formula & symmetry & case & functional & remark & result \\
\hline
Mg$_2$YPt$_2$ & I4/mmm & - & r²SCAN & - & volumetric mass density 8.841 g/cc; average nearest-neighbor distance ⟨d$_{NN}$⟩ 2.758 Å; length of lattice vector a 3.990 Å; unit-cell edge length c 12.45 Å; mean first-shell distance at the Pt site 2.661 Å \\
SrAl$_2$S$_4$ & I422 & - & AM05 & - & calculated electronic band gap 3.83 eV \\
ZnAgIn & P4/nmm & - & N12 & - & density of states N(E) averaged over approximately E$_F$ ± 0.2 eV 0.251 states/eV per atom \\
MoPt2 & Immm & +0.8% biaxial strain in the (100) plane & MEAM (force field) & - & minimum optical phonon frequency ω$_{min}$ at the Γ point (imaginary modes negative) 77.16 cm⁻¹ \\
Ir5Pt & Cmmm & - & r²SCAN & - & density of states N(E) averaged over approximately E$_F$ ± 0.2 eV 0.991 states/eV per atom \\
EuOH & R$\bar{3}$m & -4.5% (0001) biaxial strain & PBEsol & without LO-TO splitting & highest phonon wavenumber at q = 0 (without LO–TO splitting) 969 cm⁻¹ \\
AuSn$_2$Sb & R$\bar{3}$m & ε$_{biax}$ = +3% in the (0001) plane, all other strains zero & HSE06 & - & density of states N(E) averaged over approximately E$_F$ ± 0.2 eV 0.398 states/eV per atom; ⟨v$_F$⟩ 10.59 10⁵ m/s; E$_{strain}$ 18.36 meV/atom; direction-averaged in-plane stress σ$_{ip}$ (positive for tension) 3.397 GPa \\
LiScSSe & Cc & - & PBEsol & - & ε(0) 7.9 \\
Pb$_3$GeO$_8$ & P$\bar{4}$m2 & - & r²SCAN & - & density of states N(E) averaged over approximately E$_F$ ± 0.4 eV 0.092 states/eV per atom \\
PbGe & Pmm2 & - & AM05 & - & calculated electronic band gap 0.00 eV \\
Mg6La4LiAg & Fmm2 & - & BEEF-vdW & - & volume per atom 27.7 Å^3/atom \\
CdAlSbO & Cm & - & MACE-MPA-0 (machine-learned potential) & - & volume per atom 23.0 Å^3/atom \\